AuNa2Br (Fm-3m, No. 225) | vdW-DF3-opt2 | elastic constant C44 4.24 GPa | Poisson's ratio (Hill average) 0.330 | longitudinal speed of sound in a polycrystal 2.571 km/s | transverse speed of sound in a polycrystal 1.294 km/s | elastic Debye temperature 149.5 K